Calculated properties

With MEAM (force field), we obtain for hcp Pt an energy relative to the face-centred cubic (fcc) structure of 22.32 meV per atom.
Calculations on Ni (I4/mmm) with PET-OMat-S (machine-learned potential) yield an energy relative to the face-centred cubic (fcc) structure of 76.47 meV per atom.